Simulation summary

r²SCAN+rVV10 run on La2Th(101) (Immm, #71) finished: surface formation energy = 1.0 J/m^2
DFT-r2SCAN run on WPt3(0001) (P-3m1, #164), slab: large finished: meta-GGA (r2SCAN) adsorption energy for *H = -0.54 eV, energy of adsorption of OH (r²SCAN meta-GGA) = 1.12 eV, atomic hydrogen adsorption energy minus OH adsorption energy from the r²SCAN meta-GGA = -1.66 eV
DFT-r2SCAN run on CaSm2Gd5N8(001) (I4/mmm, #139) finished: surface formation energy = 1.0 J/m^2
r²SCAN+rVV10 run on K4BeAs2 (R-3m, #166) finished: density = 2.23 g/cc, E_hull (compound itself excluded from the hull) = -48 meV per atom, atomization energy per atom = 2.51 eV per atom
DFT-r2SCAN run on Mn4GaB4 (Immm, #71) finished: volume = 9 A^3/atom
HSEsol run on InNbN2 (P6_3/mmc, #194) finished: formation energy per atom = -0.5 eV per atom
DFT-r2SCAN run on CuSbTe (I4_1md, #109) finished: G-modulus = 21 GPa, Young's modulus of elasticity = 55 GPa
RPBE run on Ta2WAu(001) (P4/nmm, #129) (remark: on (001), nearest to Au) finished: RPBE activation energy for H2 dissociation from the gas phase = 0.80 eV, H2 dissociation TS energy (RPBE) = 0.80 eV
HSE06+D3 run on Zn2SiS4 (Pnma, #62) finished: theoretical smallest direct gap = 3.84 eV, density = 3.31 g/cc, E_hull (compound itself excluded from the hull) = 71 meV per atom
DFT-r2SCAN run on Ba2Cu2ThSe5 (C2/m, #12) finished: formation energy per atom = -1.7 eV per atom
r²SCAN+U run on CaYFe2O6 (P2_1/m, #11) finished: site magnetic moment (max.) = 3.73 μ_B, saturation magnetization = 0.00 T, magnitude of the spin polarization at the Fermi level = 0.00 %, E(lowest non-FM order) − E(FM) = -14 meV per magnetic atom
HSEsol run on Al2SbAs (Pmn2_1, #31) finished: total magnetic moment per atom = 0.0 μB/atom